LDA gives h-BN (space group P6₃/mmc, no. 194) (+1.5% isotropic strain within the (0001) plane) an energy relative to the unstrained cell of 13.19 meV/atom and a mean in-plane stress, positive in tension of 16.00 GPa.